DFT results

Formula, Symmetry, Theory, Result
Sr2NiPtIn4, "Amm2, #38", r²SCAN, interband ε2 (3 eV) 12; interband ε2 (5 eV) 4.5
Y4BiS2, "Cmcm, #63", r2SCAN+rVV10, interband ε2 (3 eV) 7.0; interband ε2 (5 eV) 6.5
PrPdGa, "Pnma, #62", r²SCAN, interband ε2 (0.5 eV) 98; interband ε2 (0.75 eV) 67; interband ε2 (1 eV) 47; interband ε2 (1.25 eV) 34; interband ε2 (1.5 eV) 20; interband ε2 (2 eV) 14
WRh5Pt6, "Immm, #71", r²SCAN, interband ε2 (0.5 eV) 219; interband ε2 (0.75 eV) 118; interband ε2 (1 eV) 76; interband ε2 (1.25 eV) 62; interband ε2 (1.5 eV) 49; interband ε2 (2 eV) 35